DFT results

* Ti3Fe2Pd (space group P4/mmm): optB86b-vdW (remark: doubtful: it includes the strain energy of another functional's geometry) E_form -0.50 eV per atom
* LaScO2S (space group Cmcm): PBEsol E_form -3.08 eV per atom
* LaAl (space group Cmcm): PBEsol E_form -0.41 eV per atom
* Li5NBr2 (space group Immm): r2SCAN (remark: doubtful: it includes the strain energy of another functional's geometry) E_form -1.20 eV per atom